Simulation summary

Crystal  Symmetry  System  Method  Result
beta-Si3N4  -  partner: Ag(111)  r2SCAN+rVV10  interfacial adhesion work W_adh with Ag(111) at the r²SCAN+rVV10 level 1.56 J/m2; Wad/W_coh with Ag(111) (r²SCAN+rVV10) 0.66; r2SCAN+rVV10 interfacial energy with Ag(111) 2.46 J/m2
γ-Mg2GeO4  -  partner: Ag(111), face: (1 1 1)  r2SCAN+rVV10  interfacial adhesion work W_adh with Ag(111) at the r²SCAN+rVV10 level 1.02 J/m2; Wad/W_coh with Ag(111) (r²SCAN+rVV10) 0.43; r2SCAN+rVV10 interfacial energy with Ag(111) 2.52 J/m2
monoclinic RuC3O3Br2  C2/m, monoclinic  -  r2SCAN+rVV10  interfacial adhesion work W_adh with Ag(111) at the r²SCAN+rVV10 level 0.23 J/m2
orthorhombic MgGeN2  Pna21, orthorhombic  partner: Ag(111)  r2SCAN+rVV10  interfacial adhesion work W_adh with Ag(111) at the r²SCAN+rVV10 level 1.16 J/m2; Wad/W_coh with Ag(111) (r²SCAN+rVV10) 0.49; r2SCAN+rVV10 interfacial energy with Ag(111) 2.07 J/m2
tetragonal SrCuSF  P4/nmm, tetragonal  -  r2SCAN+rVV10  interfacial adhesion work W_adh with Ag(111) at the r²SCAN+rVV10 level 0.91 J/m2; r2SCAN+rVV10 interfacial energy with Ag(111) 1.11 J/m2; Wad/W_coh with Ag(111) (r²SCAN+rVV10) 0.39
rhombohedral BaSrO2  R-3m, rhombohedral  partner: Ag(111)  r2SCAN+rVV10  interfacial adhesion work W_adh with Ag(111) at the r²SCAN+rVV10 level 0.67 J/m2; Wad/W_coh with Ag(111) (r²SCAN+rVV10) 0.29; r2SCAN+rVV10 interfacial energy with Ag(111) 1.11 J/m2
orthorhombic BeGa2GeN4  Pmn21, orthorhombic  partner: Ag(111), face: (0 1 0)  r2SCAN+rVV10  interfacial adhesion work W_adh with Ag(111) at the r²SCAN+rVV10 level 1.77 J/m2
Bi2Mg4O9  P-3c1  partner: Ag(111)  r2SCAN+rVV10  interfacial adhesion work W_adh with Ag(111) at the r²SCAN+rVV10 level 1.69 J/m2